First-principles data

cubic rubidium rhodium hydride (Rb₃RhH₆) (Fm3̄m, cubic), -1.6% [110] uniaxial strain; r²SCAN; volume: 16.3 Å³/atom
orthorhombic Sc₂AgAl intermetallic (Cmcm, orthorhombic); PET-OMat-S (machine-learned potential) (remark: without LO-TO splitting); highest zone-center phonon frequency: 306 cm-1
InGa3NP2As (Pmm2), +3% biaxial strain in the (001) plane; MACE-MPA-0 (machine-learned potential); lowest optical phonon at the zone centre (negative if imaginary): 73.21 cm⁻¹
cubic TiNb₆In intermetallic (Pm3̄, cubic); r²SCAN; density: 8.154 g/cm³; mean distance to the nearest neighbour: 2.661 Å; lattice constant a: 5.273 Å; mean distance from the Ti site to its 12 nearest neighbours: 2.932 Å
tetragonal sodium bismuth selenide (Na₃BiSe₄) (I4̄2m, tetragonal); GGA-PBEsol (remark: doubtful); mean electronic relative permittivity: 5.739; long-wavelength refractive index (mean over directions): 2.396
cubic ScZrNi₂ intermetallic (Fm3̄m, cubic); r²SCAN; volume: 16.0 Å³/atom
BaPbSnO4 (Cmcm); HSE; volume: 15.7 Å³/atom
cubic IrRhZnGa intermetallic (F4̄3m, cubic); GGA-PBEsol; volume: 13.3 Å³/atom